LaAlP2O6 (R-3m), at 5 GPa
functional: HSE06
computed minimum direct energy gap: 4.393 eV
reciprocal of the direction-averaged inverse hole effective mass: 1.637 mₑ

Sn2Ge5Se3Te4 (Cm)
functional: SevenNet-l3i5 (machine-learned potential)
remark: without LO-TO splitting
highest-frequency Γ mode without LO–TO splitting: 169 1/cm

InB3NP3 (Pm)
functional: r²SCAN
atomic volume: 13.4 Å^3/atom

CdHg3S2Te2 (R3m)
functional: PBEsol
C44: 11.66 GPa
ν (Hill average): 0.367
longitudinal wave speed cL in a polycrystal: 3.029 km/s
isotropic aggregate VS: 1.389 km/s
θD from elastic constants: 150.3 K

TiNbSn2As2 (P4mm)
functional: HSE06
B0: 119 GPa

InGaAlP3 (P3m1), on the lattice of InGaAlAs3
functional: PBEsol
remark: without LO-TO splitting
highest-frequency Γ mode without LO–TO splitting: 378 1/cm

CoV2Si2 (P4/mbm)
functional: r²SCAN
atomic volume: 12.5 Å^3/atom

cubic perovskite CsCdF3 (Pm-3m)
functional: MS-B86bl
electron band mass: 0.43 mₑ

fluorite-type silicon dioxide
functional: rSCAN
remark: doubtful: it includes the strain energy of another functional's geometry
relative energy vs. the P3121 polymorph: 1292 meV/atom

FeCoSi (P6_3/mmc)
functional: PET-OMat-S (machine-learned potential)
atomic volume: 11.1 Å^3/atom

half-Heusler TiPtGe, +1.2% biaxial strain in the (110) plane
functional: PBEsol
remark: doubtful
electron band mass: 0.52 mₑ

Hf3VO8 (Pm)
functional: r²SCAN
remark: doubtful: it includes the strain energy of another functional's geometry
E_form: -3.40 eV/atom

In6AlP5Sb2 (R3m), +2.4% biaxial strain in the (0001) plane
functional: MACE-MPA-0+D3(BJ) (machine-learned potential)
energy relative to the unstrained structure: 10.57 meV/atom
mean in-plane normal stress in the tension-positive convention: 2.544 GPa

ordered Ga0.6In0.4 (R-3m)
functional: PBEsol
mean density of states in a window of roughly ±0.2 eV centred on EF: 0.391 states/eV per atom
C11: 63.98 GPa
C12: 46.18 GPa
C13: 43.44 GPa
C33: 41.88 GPa
C44: 14.38 GPa

GaBN2 (R3m)
functional: HSE06
atomic volume: 8.5 Å^3/atom

HfSeCl2 (R3m)
functional: MACE-MPA-0 (machine-learned potential)
atomic volume: 21.0 Å^3/atom

Dy6Al2O (Fm-3m)
functional: PBEsol
magnetic moment per atom: 3.16 μB/atom

Ni5AuIn2 (I4/mmm), on the lattice of CoNi5In2
functional: HSE06
remark: doubtful: it relaxed to a cell whose proportions differ from the given one's by over 8%
computed energy band gap: 0.00 eV

CdZnGeSe4 (I-4), -4.5% biaxial strain in the (001) plane
functional: MACE-MPA-0 (machine-learned potential)
energy relative to the unstrained structure: 21.41 meV/atom
mean in-plane normal stress in the tension-positive convention: -3.027 GPa

CH7P7O4 (Pc), -1% biaxial strain in the (100) plane
functional: HSE06+D3
electron band mass: 2.59 mₑ

MgAl2HfO6 (R3)
functional: HSE06
E_form: -3.23 eV/atom

Cu2SiSe4 (I-42m)
functional: HSE06
mean density of states in a window of roughly ±0.2 eV centred on EF: 0.621 states/eV per atom

ZnCuAg3 (Cm)
functional: HSE06
remark: doubtful: it includes the strain energy of another functional's geometry
E_form: 0.01 eV/atom

WRu3 (Pm-3m)
functional: r²SCAN
mean density of states in a window of roughly ±0.2 eV centred on EF: 0.850 states/eV per atom
⟨vF⟩: 5.121 10⁵ m/s

MnCrB8 (P2/m)
functional: r²SCAN
average Cr-site bond length (12 nearest neighbors): 2.162 Å

ZrPd2NiGe2 (P-4m2)
functional: SevenNet-l3i5 (machine-learned potential)
E_form: -0.51 eV/atom

YZrNO2 (I2_12_12_1), at 8 GPa
functional: HSE06
computed minimum direct energy gap: 4.082 eV

Sn4S4SeTe3 (P3m1), +2% biaxial strain in the (0001) plane
functional: HSE06+D3(BJ)
mean density of states in a window of roughly ±0.4 eV centred on EF: 0.128 states/eV per atom

PtPd4Zn5 (P4/mmm)
functional: HSE06
remark: doubtful: it includes the strain energy of another functional's geometry
E_form: -0.71 eV/atom

BaGe2Te3 (P-3m1)
functional: PET-MAD-S 1.6 (machine-learned potential)
lowest optical-branch frequency at the BZ center (negative for an imaginary mode): -84.89 1/cm

VCrIr6 (P4/mmm)
functional: EV93
computed energy band gap: 0.00 eV

RuRh8 (I4/mmm), +1% biaxial strain in the (001) plane
functional: r²SCAN
mean density of states in a window of roughly ±0.2 eV centred on EF: 1.091 states/eV per atom
energy relative to the unstrained structure: 3.821 meV/atom
mean in-plane normal stress in the tension-positive convention: 4.595 GPa